Calculated properties

hybrid DFT (HSE06) gives the Pb_{B} defect in hexagonal boron nitride a d_min(Pb–N), q = +1 of 1.98 Å, a Δr(Pb) from the lattice site, q = +1 of 1.16 Å, a d_min(Pb–N), q = 0 of 2.07 Å, a Δr(Pb) from the lattice site, q = 0 of 1.00 Å, a d_min(Pb–N), q = -1 of 2.12 Å and a Δr(Pb) from the lattice site, q = -1 of 0.99 Å.